Simulation summary

When an In atom (with a share of the trapped electrons; neighbours O at 2.09, 2.11, 2.14 and 2.33 Å; nearest metal Ga at 2.63 Å; 1.98 Å from the defect) at an O vacancy holding one H (charge -1; as H on metal; the missing O was bonded to 2 In, 1 Ga and 1 Zn; nearest metals Zn at 1.7 Å, Ga at 1.7 Å, In at 2.0 Å, In at 2.3 Å and Zn at 3.2 Å) in amorphous InGaZnO$_4$ generated with a cooling rate of 3 K/ps is calculated with LAK on r2SCAN geometries (remark: such values missed their lab check, which had only other elements; a learned potential made the glass; it may ionize in a larger cell; metals trap two of the electrons, and in HSE06 such forms are almost never as stable as charge +1), the quadrupole coupling C_Q of ¹¹⁵In is 187 MHz and the field-gradient asymmetry η is 0.61.